orthorhombic Li3Ag2F5 in Immm, no. 71, under biaxial strain of -1.6% in the (001) plane by DFT (PBEsol) => mean electron effective mass 0.90 m_e
tetragonal TeMoO6 in P4/mbm, no. 127, 10 GPa by DFT (r2SCAN) (remark: doubtful) => mean electron effective mass 0.19 m_e
Cd3Ga2SnO8 in Cm, -2% biaxial strain in the (100) plane by DFT (PBE) => mean electron effective mass 0.14 m_e
In2Ge2O7 in Fd-3m, -2% biaxial strain in the (001) plane by DFT (r2SCAN) => mean electron effective mass 0.23 m_e